Cd3Se2Te (I-4m2) by Stillinger-Weber (force field) → volume 29.7 Å³/atom
EuGe2Ir2 (I4/mmm) by PBEsol → net magnetic moment 1.37 μB/atom
Co3GeMn3Si2Zr3 (Imm2) by r2SCAN-L → computed band gap 0.32 eV
Co2Cu2In2TiZr (P-4m2), -1.6% (110) biaxial strain by r²SCAN → lowest optical phonon at the zone centre (negative if imaginary) 55.43 cm⁻¹
InZn2 (I4/mmm) by AM05 → formation energy 0.14 eV/atom
Cu3PtRh2 (P3m1), using the Ru3Rh2Pt cell parameters by r²SCAN → resistivity times mean free path, ρλ (mean over directions) 8.273 10⁻¹⁶ Ω m², resistivity times mean free path, ρλ (in the basal plane) 7.065 10⁻¹⁶ Ω m², resistivity times mean free path, ρλ (along c) 12.57 10⁻¹⁶ Ω m²
As2B3GaSb2 (Cm) by PET-OMAD-S (machine-learned potential) → lowest optical phonon at the zone centre (negative if imaginary) 68.88 cm⁻¹
BrFr2I3Tl2 (Pm), -2% [001] uniaxial strain by HSE06 → longest distance from Tl to its first shell of neighbours 3.679 Å
MgCd2Se3 (P3m1) by r2SCAN+D3(BJ)-ATM → formation energy -0.98 eV/atom
PdPtNi2Te8 (C2/m) by r²SCAN (remark: doubtful: it includes the strain energy of another functional's geometry) → formation energy -0.29 eV/atom
HfSe2Te2Zr (Cm), -3% (100) biaxial strain by r2SCAN+D3(BJ) → volume 26.9 Å³/atom
In2N5Sc2Y (Imm2) by HISS+SOC → computed smallest direct gap 2.978 eV
AlGeSb (R-3m) by LDA → density of states within about 0.2 eV of the Fermi level 0.113 states/eV per atom
HfNiRhZn (I-4m2) by LDA → formation energy -0.62 eV/atom
Li2TlAsS4 (I-42m) by LDA → formation energy -0.71 eV/atom
SSb8Te11 (Pm) by HSE06+D3(BJ) → computed band gap 0.72 eV
CMg2 (Fm-3m), +3% (001) biaxial strain by PBEsol → energy relative to the unstrained cell 18.50 meV/atom, mean in-plane stress, positive in tension 7.497 GPa
Bi2ClInSe4 (C2/m) by PET-MAD-S 1.6 (machine-learned potential) (remark: doubtful: it relaxed to a cell whose proportions differ from the given one's by over 8%) → shear modulus (Hill average) 14.92 GPa, Young's modulus (Hill average) 37.29 GPa, Poisson's ratio (Hill average) 0.249, longitudinal speed of sound in a polycrystal 2.590 km/s, transverse speed of sound in a polycrystal 1.496 km/s, elastic Debye temperature 163.8 K
AuZn5 (P-62m), under 2.5 GPa by PBEsol → lowest optical phonon at the zone centre (negative if imaginary) 92.55 cm⁻¹
BiRhSe (P213), using the RhSbSe cell parameters by HISS → computed band gap 0.99 eV
Ag5Ba2S6Y (C2/m), -0.5% (010) biaxial strain by HSE06 → computed smallest direct gap 2.291 eV
Ba3In2Zn (P4/mmm) by r²SCAN → formation energy -0.39 eV/atom
Sr2H2BrI (P4mm) by r²SCAN → volume 24.3 Å³/atom
CoNiGe2Si2 (R-3m) by OFR2 (remark: doubtful: it includes the strain energy of another functional's geometry) → formation energy -0.29 eV/atom
MgO3Zn2 (P-4m2) by PBEsol (remark: without LO-TO splitting) → highest zone-center phonon frequency 616 cm-1
CuLaPt2Si2 (P-3m1) by PBEsol → computed band gap 0.00 eV
AsBiCaO6 (P312) by PBEsol (remark: without LO-TO splitting) → highest zone-center phonon frequency 639 cm-1
Ag2AlTi (Fm-3m) by PBEsol → volume 16.1 Å³/atom
Hf2RuZn (Fm-3m) by r2SCAN+D3(BJ)+SOC → computed band gap 0.00 eV
AuO2Sc (P63/mmc) by HSE06 (remark: doubtful: two programs disagree under PBEsol) → lattice constant c 12.10 Å, mean distance to the nearest neighbour 2.058 Å
CdSSeZn (Pmm2), +2.4% (001) biaxial strain by PBEsol on HSE06 bands + spin-orbit coupling → electron mobility at 300 K (mean over directions) 497.9 cm²/(V s), electron mobility at 300 K (in the strained plane, on average) 502.2 cm²/(V s), electron mobility at 300 K (normal to the strained plane) 489.1 cm²/(V s), hole mobility at 300 K (mean over directions) 53.11 cm²/(V s), hole mobility at 300 K (in the strained plane, on average) 60.79 cm²/(V s), hole mobility at 300 K (normal to the strained plane) 37.75 cm²/(V s)
Al5N2As2Sb (R3m), on the lattice of Ga5N2As2Sb by r2SCAN+SOC (remark: doubtful) → density of states within about 0.2 eV of the Fermi level 0.057 states/eV per atom